First-principles data

At the PBEsol level, a (100) slab of β-BiF₃ (film 13.0 angstroms in thickness) shows a surface energy of 0.53 J/m2. According to r2SCAN, Bi₂MgZr₆ in P31m has a length of lattice vector a of 7.824 Å and a lattice parameter c of 3.994 Å. At the HISS+SOC level, a (001) slab of SSn in P4/nmm (film 23.0 angstroms in thickness) shows an ionisation energy of 4.62 eV. When SSn (Pnma) is measured, the ionisation energy is 4.71 eV (single crystal, 300 K, XPS). At the r2SCAN level, a vanadium-on-tungsten substitution in N₂W in Fd-3m (with 12.5% vanadium) (remark: doubtful) shows a net spin magnetic moment per cell of 0.185 Bohr magnetons and a largest atomic spin magnetic moment of 0.027 Bohr magnetons. At the r2SCAN level, a (100) slab of zhangpeishanite (BaClF) (film 10.9 angstroms in thickness) shows an EA of 0.66 eV. According to LDA, a (10-10) slab of CuPd₃ in P6₃/mmc (film 9.3 angstroms in thickness) has a surface energy of 1.89 J/m2. At the PET-OMAD-S (machine-learned potential) level, a phosphorus-on-silicon substitution (site 2 of 4) in Ge₃Si₂Sn₂ in Cm (substitution level 1/12) shows a substitution energy E_sub of -0.07 eV. According to PBEsol, GeSi2 in P21/m has a volume per atom of 20.8 A^3/atom. At the HISS level, a (110) slab of Cs₂F₆GaRb in Fm-3m (film 9.7 angstroms in thickness) shows an ionisation energy of 9.35 eV. At the rev-vdW-DF2 level, a titanium-on-vanadium substitution in FeV₂W in Fm-3m (substitution level 1/16) (remark: doubtful: it includes the strain energy of another functional's geometry) shows a substitution energy E_sub of -0.23 eV. At the vdW-DF2 level, a neutral Pb vacancy (site 2 of 4) in Pb7SeTe6 in I4/mmm (28-atom cell, from the pure elements) (remark: doubtful: it includes the strain energy of another functional's geometry) shows an E_f of 1.80 eV. At the HLE17 level, a tin-on-titanium substitution in Pd₂Ti in I4/mmm (substitution level 1/9) shows an electronic density of states near the Fermi level (within about 0.4 eV) of 0.673 states/eV per atom. At the r2SCAN level, a nickel-on-germanium substitution in Ge₂W in I4/mmm (with 10% nickel) shows an electronic density of states near the Fermi level (within about 0.4 eV) of 0.388 states/eV per atom. At the r2SCAN-L level, AgCLa₂Ru in P4/mmm shows an electronic density of states near the Fermi level (within about 0.4 eV) of 0.530 states/eV per atom. According to r2SCAN, a (010) slab of ordered Mg₀.₅Cd₀.₂₅Hg₀.₂₅Se in Cm (film 4.3 angstroms in thickness) has a surface energy of 0.34 J/m2. At the PBEsol level, a neutral titanium-on-nickel antisite in NiTi₂W in Fm-3m (32-atom supercell, referenced to the pure elements) shows an E_f of 0.83 eV. According to MACE-MPA-0 (machine-learned potential), Ni2GaP in P21/c has a bulk modulus of 127 GPa. According to vdW-DF3-opt2, Al₃HfZr in C2 has an electronic density of states near the Fermi level (within about 0.4 eV) of 0.552 states/eV per atom. According to PBEsol, a (110) slab of IrY₅Zn₄ in P4/mmm (film 9.9 angstroms in thickness) has a surface energy of 1.20 J/m2. At the SCAN+rVV10 level, the (010) surface of Mg3S2Se in Cc (12.2 Å film) shows an EA of 2.97 eV. At the PBEsol level, a (010) slab of Co₂NiPd₆ in Fmmm (film 11.1 angstroms in thickness) shows a mean NN distance of 2.546 Å, a height difference between the highest and lowest nuclei in the film of 8.982 Å and a min. internuclear distance of 2.535 Å. At the LDA level, Ti substituting for In in InAl3P4 in R3m (1 in 4) (remark: doubtful: it includes the strain energy of another functional's geometry) shows a substitution energy E_sub of -0.10 eV. According to HSE06, a neutral tellurium monovacancy (site 2 of 2) in ordered ZnSe₀.₂₅Te₀.₇₅ in Pmm2 (32-atom supercell, referenced to the pure elements) has an E_f of 3.28 eV. At the HISS level, neutral interstitial hydrogen in Eu₂O₆S in C2/c (36 atoms per supercell) shows a net spin magnetic moment per cell of 49 Bohr magnetons and a largest atomic spin magnetic moment of 6.200 Bohr magnetons.